Ag<sub>2</sub>P<sub>2</sub>Si [I-42d, no. 122] was studied in DFT-r2SCAN, where its bulk over shear modulus equals 2.30, its longitudinal sound speed equals 5.19 km/s, its transverse sound speed equals 2.72 km/s, its mean sound speed equals 3.05 km/s, its Debye temperature equals 344 K and its minimum lattice thermal conductivity equals 0.85 W/(m K). Ca<sub>4</sub>CrN<sub>4</sub> [Pnma, no. 62] was studied in r2SCAN shifted to the HSE06 gap, where its calculated onset above band gap equals 0.19 eV, its onset of direct absorption at 10 per μm equals 3.22 eV, its direct absorption at 589 nm equals 0.00 per μm and its efficiency of an ideal solar cell 0.5 μm thick by direct absorption equals 10.6 %. Within DFT-r2SCAN, Cs2CaSnF6 [Fm-3m] is found to have an electrons per atom (filled shells, F 2p) of 5.8 and a band centre from the valence band top (filled shells, F 2p) of -3.64 eV. HfZrFe10 [Pmmm] was studied in DFT-r2SCAN, where its electrons per atom (filled shells, Hf 5d) equals 3.1, its band centre from the Fermi level (filled shells, Hf 5d) equals -2.43 eV, its electrons per atom (filled shells, Zr 4d) equals 3.1, its band centre from the Fermi level (filled shells, Zr 4d) equals -2.32 eV, its electrons per atom (filled shells, Fe 3d) equals 6.8 and its band centre from the Fermi level (filled shells, Fe 3d) equals -2.43 eV. Ti5AlSn2 [I4/mcm] was studied in DFT-r2SCAN, where its electrons per atom (filled shells, Sn 5p) equals 3.2 and its band centre from the Fermi level (filled shells, Sn 5p) equals -2.85 eV. Within DFT-r2SCAN, FeNi<sub>2</sub>S<sub>4</sub> [Fd-3m, no. 227] is found to have a states at the Fermi level of 0.45 per eV per atom. Ti5Nb2Mo2 [C2/m] was studied in DFT-r2SCAN, where its plasma frequency equals 3.17 eV, its rms Fermi velocity equals 2.26 ×10⁵ m/s, its resistivity times mean free path equals 12.1 ×10⁻¹⁶ Ω m², its lowest plasma frequency equals 2.94 eV, its highest plasma frequency equals 3.51 eV and its resistivity times mean free path along best axis equals 10.2 ×10⁻¹⁶ Ω m². Within DFT-r2SCAN, Ba<sub>2</sub>Ga<sub>3</sub>MgSn<sub>4</sub> [P-4m2, no. 115] (remark: metallic, and in good metals electrons carry most of the heat) is found to have a bulk over shear modulus of 2.15, a longitudinal sound speed of 3.50 km/s, a transverse sound speed of 1.88 km/s, a mean sound speed of 2.09 km/s, a Debye temperature of 206 K and a minimum lattice thermal conductivity of 0.44 W/(m K).